Compound & Space group & System & Functional & Remark & Net spin on the atom (in its Voronoi cell) [electrons] \\
\hline
HfO$_2$ (hafnium oxide) & Pca2$_1$ & Al$_{Hf}$–Ti$_{Hf}$ complex, charge 0, spin 1/2, about C1 symmetry, nucleus: Hf with 7 O at 2.05 to 2.29 Å, 3.57 Å from the atom with the most spin & DD-PBE0 on HSE06 geometries & a lower, rearranged state exists; the electron may be partly the host's own & 0.000 \\